Computed values

Co7Ni2 (P-31m) was studied in DFT-PBEsol, where its transverse sound velocity v_t of the polycrystalline aggregate equals 3.535 km s⁻¹ and its Debye temperature Θ_D from the average sound velocity equals 537.8 K.

Co2 In1 Ni2 Sb1 (No. 187) was studied in DFT-PBEsol (remark: not the ground state), where its transverse sound velocity v_t of the polycrystalline aggregate equals 2.216 km s⁻¹ and its Debye temperature Θ_D from the average sound velocity equals 313.1 K.

Within PET-OMat-S (machine-learned potential), Al4 Au1 Co4 Cu1 Ir2 Mn4 (No. 121) is found to have a transverse sound velocity v_t of the polycrystalline aggregate of 2.704 km s⁻¹ and a Debye temperature Θ_D from the average sound velocity of 383.5 K.

Within MACE-MPA-0+D3(BJ) (machine-learned potential), Cs2MgBrCl3 (Immm) is found to have a transverse sound velocity v_t of the polycrystalline aggregate of 1.613 km s⁻¹ and a Debye temperature Θ_D from the average sound velocity of 167.5 K.

Within DFT-PBEsol, Ca2 O6 Pd1 Pt1 (No. 149) is found to have a transverse sound velocity v_t of the polycrystalline aggregate of 2.789 km s⁻¹ and a Debye temperature Θ_D from the average sound velocity of 390.3 K.

Within PET-OMat-S (machine-learned potential), Hf8In3GaC4 (Imm2) is found to have a transverse sound velocity v_t of the polycrystalline aggregate of 2.782 km s⁻¹ and a Debye temperature Θ_D from the average sound velocity of 353.4 K.

Al1 As1 B3 N1 P2 (No. 6) was studied in MACE-MPA-0 (machine-learned potential), where its transverse sound velocity v_t of the polycrystalline aggregate equals 4.384 km s⁻¹ and its Debye temperature Θ_D from the average sound velocity equals 629.0 K.

Zr6MnSnPb (P-6) was studied in PET-OMat-S (machine-learned potential), where its transverse sound velocity v_t of the polycrystalline aggregate equals 2.476 km s⁻¹ and its Debye temperature Θ_D from the average sound velocity equals 294.1 K.

Within MACE-MPA-0 (machine-learned potential), Bi1 K8 Na4 P2 Sb1 (No. 44) is found to have a transverse sound velocity v_t of the polycrystalline aggregate of 1.917 km s⁻¹ and a Debye temperature Θ_D from the average sound velocity of 193.9 K.

Within PET-OMat-S (machine-learned potential), Ru4Ag2CuNi5 (Cm) is found to have a transverse sound velocity v_t of the polycrystalline aggregate of 2.270 km s⁻¹ and a Debye temperature Θ_D from the average sound velocity of 322.0 K.

Co2 Fe3 Ge1 Mn6 (No. 65) was studied in PET-OMat-S (machine-learned potential), where its transverse sound velocity v_t of the polycrystalline aggregate equals 3.222 km s⁻¹ and its Debye temperature Θ_D from the average sound velocity equals 467.9 K.

Hf3TiV6Mo4 (Cm) was studied in PET-MAD-S 1.6 (machine-learned potential), where its transverse sound velocity v_t of the polycrystalline aggregate equals 1.834 km s⁻¹ and its Debye temperature Θ_D from the average sound velocity equals 245.5 K.

Within SevenNet-0 (machine-learned potential), Cd3 Mg1 Pt6 Si2 (No. 160) is found to have a transverse sound velocity v_t of the polycrystalline aggregate of 1.349 km s⁻¹ and a Debye temperature Θ_D from the average sound velocity of 178.1 K.

Ba4 Co3 Ga8 Ni1 (No. 8) was studied in PET-OMat-S (machine-learned potential), where its transverse sound velocity v_t of the polycrystalline aggregate equals 1.913 km s⁻¹ and its Debye temperature Θ_D from the average sound velocity equals 225.5 K.

Co4 Ni2 Pd5 Pt1 (No. 1) was studied in EAM (force field), where its transverse sound velocity v_t of the polycrystalline aggregate equals 2.285 km s⁻¹ and its Debye temperature Θ_D from the average sound velocity equals 324.9 K.

Au1 Ba4 Cu2 (No. 12) was studied in DFT-PBEsol, where its transverse sound velocity v_t of the polycrystalline aggregate equals 1.293 km s⁻¹ and its Debye temperature Θ_D from the average sound velocity equals 129.6 K.